Computed values

r²SCAN+rVV10 predicts that the band of the C-H stretch of CH2 bonded to two Mo and O (the lower in wavenumber of 2 such; one mode per cell) at the reacting site after the step OMe* → H2C=O* + H* (earlier: OMe is adsorbed alone) on bare Mo(110) (1.1 nm² cell) (remark: not checked against measurements; the product may have lower forms) has a surface-normal component of the infrared intensity per cell of 0.1 km/mol. GGA-PBEsol gives the band of the bend of OH bonded to Hf and Si (mixed with the Si-O stretch of OH bonded to Si; bend of OH bonded to Si; the higher in wavenumber of 2 such; 2 modes per cell) at the reacting site before the step Hf-O-H* + SiH(NMe2)3 → Hf-O-SiH(NMe2)2* + HNMe2 (earlier: HfCl4 binds at O-H and loses Cl as HCl, then H2O replaces the grafted group's Cl with OH, releasing HCl (three times)) on α-cristobalite SiO2(101) with 4.9 single silanols per nm² (1.6 nm² cell) (remark: not checked against measurements) a surface-normal component of the infrared intensity per cell of 230 km/mol. GGA-PBEsol gives the band of the Ga-O stretch of O bonded to Ga and W (mixed with the W-O stretch of O bonded to Ga and W; one mode per cell) at the reacting site after the step O-WF5* + H2O → O-WF4(OH)* + HF (earlier: WF6 binds at O-H and loses F as HF) on a-InGaZnO$_4$ surface at a coverage of 6.9 OH/nm² (cell area 1.2 nm²) (remark: not checked against measurements; one small patch, and a learned potential made the glass; the product may have lower forms; less sure, as it couples to atoms that were held) a surface-normal component of the infrared intensity per cell of 12 km/mol. GGA-PBEsol predicts that the band of the rock of CH2 bonded to C and N (mixed with the rock of CH3 bonded to C; the lower in wavenumber of 2 such; 3 modes per cell) at the reacting site after the step O-H* + Hf(NEtMe)4 → O-Hf(NEtMe)3* + HNEtMe on Si(100)-(2×1) surface made up of H–Si–Si–OH dimers with all OH groups on one side of the row (cell area 1.2 nm²) (remark: not checked against measurements; the product may have lower forms) has a surface-normal component of the infrared intensity per cell of 2.3 km/mol.